Calculated properties

lithium- and scandium-codoped wurtzite ZnO, with 8.33% and 8.33% of cation sites occupied, respectively, zero external stress, single Zn40Li4Sc4O48 SQS cell, lowest-lying free (unconstrained) switching path found, 48-f.u. cell; HSE06 on r2SCAN+rVV10 geometries; theoretical band gap (at the transition state) 2.73 eV
α-In2Se3-type monolayer of AlGaTe3 (Te-Al-Te-Ga-Te from the bottom), reversed form, fourfold metal above, in the cell of the polar form with fourfold metal below; DFT (LDA) (remark: not checked against measurements; the polar form is unstable); theoretical band gap 0.61 eV
2L WSSe (SWSe–SeWS, AbA BcB stacking), vertical pressure Pz = 1 GPa, site labels in bottom-up order, uppercase anions; HSE06 on r2SCAN+rVV10 geometries (remark: not checked against measurements); theoretical band gap 1.96 eV
ZB AlN containing 16.7% lithium and 16.7% tantalum (cation basis), σ = 0, single SQS configuration, Al32Li8Ta8N48; HSE06 on r2SCAN+rVV10 geometries (remark: this method missed its lab check); theoretical band gap (counting any defect levels) 1.59 eV
nonpolar orthorhombic Pbcn polymorph of HfO2 at an La cation fraction of 6.25% and a compensating O-vacancy site fraction of 1.56%, εxx = εyy = -1% referred to the polar phase's (001) plane, this phase's own lowest-energy orientation, one SQS realization, Hf30La2O63; HSE06 on r2SCAN+rVV10 geometries (remark: not checked against measurements); theoretical band gap (counting any defect levels) 4.96 eV
HfO2:Sc,H (antipolar Pbca, Sc = 6.25% of cations, H = 3.12% of anions), σ = 0, single SQS configuration, Hf30Sc2O62H2; HSE06 on r2SCAN+rVV10 geometries (remark: not checked against measurements); theoretical band gap (counting any defect levels) 5.85 eV
Ruddlesden-Popper-type Sr4Ti3O10 with lead substituting for 2 of the strontium atoms in 2 formula units, lowest-energy config. found, stress = 0, SG P-1; HSE06 on r2SCAN+rVV10 geometries (remark: not checked against measurements); theoretical band gap 2.72 eV
strontium- and silicon-codoped wurtzite AlN, with 12.5% and 12.5% of cation sites occupied, respectively, σ = 0, single SQS configuration, Al36Sr6Si6N48; HSE06 on r2SCAN+rVV10 geometries (remark: this method missed its lab check); theoretical band gap (counting any defect levels) 3.21 eV